Calculated properties

Zr$_2$TaMn$_3$ (space group P4/mmm); optPBE-vdW; net moment 0.0 μB per atom
Zr$_6$FeGa$_5$ (space group Immm); GAM; net moment 0.2 μB per atom